Calculated properties

We ran PBEsol+SOC on B2 RuTa (Pm-3m, #221) and found that its density of states within about 0.2 eV of the Fermi level is 1.491 states/eV per atom and its mean Fermi velocity is 3.369 10⁵ m/s.
When KGdIr2S6 (P4/mmm, #123) is calculated with PBEsol+U, the density of states within about 0.2 eV of the Fermi level is 0.879 states/eV per atom and the spin polarisation near the Fermi level is -2.02 %.
We ran DFT-PBE on CaMnSe3 (I4/m, #87) ((110)-plane biaxial strain: +1.5%) (remark: not the ground state; doubtful: the cells may differ in a second way, such as a distortion that only some of them made, so their differences needn't come from the stated change) and found that its density of states within about 0.2 eV of the Fermi level is 0.259 states/eV per atom, its spin polarisation near the Fermi level is -28.24 %, its largest spin moment on one atom is 3.206 μB, its energy relative to the unstrained cell is 1.179 meV/atom and its mean in-plane stress, positive in tension is 1.363 GPa.
When PbCd4S5 (I4/mmm, #139) is calculated with DFT-PBE, the density of states within about 0.2 eV of the Fermi level is 0.079 states/eV per atom.
We ran DFT-PBEsol on Pd3Au3Sn2 (Pmm2, #25) (in the Pd3Cu3Sn2 lattice) and found that its density of states within about 0.2 eV of the Fermi level is 0.325 states/eV per atom.
When Sb2GaAs3 (I-4m2, #119) (in the In2GaAs3 lattice) is calculated with DFT (LDA), the density of states within about 0.2 eV of the Fermi level is 0.468 states/eV per atom.
We ran DFT-r2SCAN on ZrWAl6 (C2/m, #12) and found that its density of states within about 0.2 eV of the Fermi level is 0.208 states/eV per atom.
When TaWS2Se2 (P3m1, #156) ((0001)-plane biaxial strain: +3%) is calculated with WC, the density of states within about 0.2 eV of the Fermi level is 0.434 states/eV per atom.
We ran WC on FeB-type ZrSi and found that its density of states within about 0.2 eV of the Fermi level is 0.264 states/eV per atom.
When YFeO3 (P63/mmc) (+4.5% biaxial strain in the (0001) plane, other dimensions held) is calculated with DFT (LDA) (remark: not the ground state), the density of states within about 0.2 eV of the Fermi level is 0.843 states/eV per atom, the spin polarisation near the Fermi level is -47.78 % and the largest spin moment on one atom is 3.056 μB.
When LiLaPbP2 (Pmmm, #47) is calculated with MS2, the density of states within about 0.2 eV of the Fermi level is 0.268 states/eV per atom.
When IrAg (Cmmm, #65) is calculated with DFT-PBE, the density of states within about 0.2 eV of the Fermi level is 1.080 states/eV per atom and the mean Fermi velocity is 3.637 10⁵ m/s.
When PbTi2HfO6 (P4/mmm, #123) is calculated with DFT-PBE, the density of states within about 0.2 eV of the Fermi level is 0.332 states/eV per atom.
When FeNbS4 (P-6m2, #187) is calculated with DFT-PBEsol, the density of states within about 0.2 eV of the Fermi level is 0.689 states/eV per atom, the spin polarisation near the Fermi level is -17.83 % and the largest spin moment on one atom is 1.710 μB.
When Nb2VRe (P2/m, #10) (ε_[010] = -1%, uniaxial) is calculated with DFT-PBEsol, the density of states within about 0.2 eV of the Fermi level is 0.743 states/eV per atom, the mean Fermi velocity is 5.180 10⁵ m/s, the energy relative to the unstrained cell is 1.060 meV/atom and the uniaxial stress, positive in tension is -2.168 GPa.
When Ni3Cu3Sn2 (Amm2, #38) is calculated with DFT-PBE, the density of states within about 0.2 eV of the Fermi level is 0.527 states/eV per atom.
We ran revTPSS on RhCu (Pmma, #51) and found that its density of states within about 0.2 eV of the Fermi level is 1.114 states/eV per atom, its mean Fermi velocity is 2.863 10⁵ m/s, its spin polarisation near the Fermi level is -23.16 % and its largest spin moment on one atom is 0.749 μB.
We ran PBE+D3(BJ) on AuO2 (Cmcm, #63) and found that its density of states within about 0.2 eV of the Fermi level is 0.770 states/eV per atom.
When Co2AlGa (Fm-3m, #225) (in the Co2MnGa lattice) is calculated with DFT (LDA), the density of states within about 0.2 eV of the Fermi level is 0.548 states/eV per atom, the mean Fermi velocity is 2.936 10⁵ m/s and the largest spin moment on one atom is 0.000 μB.
We ran DFT (LDA) on Al4Se3Te3 (P2/m, #10) and found that its density of states within about 0.2 eV of the Fermi level is 0.176 states/eV per atom.
When AgCuIn (I4mm, #107) (ε_[001] = +0.5%, uniaxial) is calculated with DFT-r2SCAN, the density of states within about 0.2 eV of the Fermi level is 0.234 states/eV per atom and the mean Fermi velocity is 12.66 10⁵ m/s.
When ZrTi4N5 (R-3m, #166) is calculated with r²SCAN+SOC, the density of states within about 0.2 eV of the Fermi level is 0.406 states/eV per atom.
We ran DFT (LDA) on L12-ordered Au3Cu (+2% [001] uniaxial strain, lateral dimensions fixed) (remark: doubtful) and found that its density of states within about 0.2 eV of the Fermi level is 0.316 states/eV per atom.
When Ge5C3 (P3m1) is calculated with LAK, the density of states within about 0.2 eV of the Fermi level is 0.184 states/eV per atom.